Simulation summary

compound  space group  theory  result  experimental value
ZnMnSn2O6  R3  r2SCAN+U  calculated density 6.41 g/cm^3; E<sub>hull</sub> (compound itself excluded from the hull) 33 meV/atom  -
Li<sub>4</sub>AgCl<sub>5</sub>  No. 82  r2SCAN  calculated density 2.42 g/cm^3; E<sub>hull</sub> (compound itself excluded from the hull) 13 meV/atom; cohesive energy 3.34 eV atom⁻¹  -
Fe<sub>3</sub>Sc<sub>2</sub>Ga<sub>3</sub>Se<sub>12</sub>  No. 173  r2SCAN  calculated density 4.68 g/cm^3; cohesive energy 3.88 eV atom⁻¹  -
K<sub>2</sub>Np<sub>3</sub>O<sub>10</sub>  No. 139  r2SCAN  calculated density 7.10 g/cm^3; cohesive energy 5.66 eV atom⁻¹  -
LaAu<sub>3</sub>O<sub>3</sub>  No. 167  r2SCAN  calculated density 10.18 g/cm^3; E<sub>hull</sub> (compound itself excluded from the hull) 165 meV/atom; cohesive energy 4.57 eV atom⁻¹  -
PbTeO3  P41  PBE  calculated density 6.76 g/cm^3; E<sub>hull</sub> (compound itself excluded from the hull) 9 meV/atom; cohesive energy 4.04 eV atom⁻¹  PbTeO3 (tetragonal): density 7.531 g/cm³ (calculated from X-ray cell)
CsRh<sub>5</sub>ZnP<sub>2</sub>  No. 123  r2SCAN  calculated density 7.62 g/cm^3; cohesive energy 4.46 eV atom⁻¹; density of states at the Fermi level 0.971 per eV per atom  -
Ni9O10  P-1  r2SCAN+U  calculated density 6.39 g/cm^3; E<sub>hull</sub> (compound itself excluded from the hull) 31 meV/atom  -
Mn<sub>2</sub>V<sub>3</sub>O<sub>8</sub>  No. 148  r2SCAN+U  calculated density 4.36 g/cm^3  -
CsPb2Br4Cl  I4/mcm  r2SCAN+rVV10  calculated density 5.76 g/cm^3; E<sub>hull</sub> (compound itself excluded from the hull) -4 meV/atom; cohesive energy 3.20 eV atom⁻¹  -
Cs<sub>2</sub>AgFeF<sub>6</sub>  No. 123  r2SCAN+U  calculated density 5.04 g/cm^3; E<sub>hull</sub> (compound itself excluded from the hull) 32 meV/atom  -
YAgSn  P63mc  r2SCAN  calculated density 7.34 g/cm^3; E<sub>hull</sub> (compound itself excluded from the hull) -83 meV/atom; cohesive energy 4.08 eV atom⁻¹; density of states at the Fermi level 0.13 per eV per atom  -
tantalum oxytribromide  No. 136  r2SCAN+rVV10  calculated density 5.63 g/cm^3; E<sub>hull</sub> (compound itself excluded from the hull) -8 meV/atom; cohesive energy 4.78 eV atom⁻¹  -
ZrPdP  No. 194  r2SCAN  calculated density 7.53 g/cm^3; E<sub>hull</sub> (compound itself excluded from the hull) 150 meV/atom; cohesive energy 5.43 eV atom⁻¹; density of states at the Fermi level 0.68 per eV per atom  -
EuMgPd  No. 62  PBE  calculated density 6.60 g/cm^3; E<sub>hull</sub> (compound itself excluded from the hull) -34 meV/atom; cohesive energy 3.00 eV atom⁻¹; density of states at the Fermi level 0.67 per eV per atom  -
hexagonal zirconium monoxide  No. 189  PBE  calculated density 6.84 g/cm^3; cohesive energy 7.31 eV atom⁻¹; density of states at the Fermi level 0.04 per eV per atom  -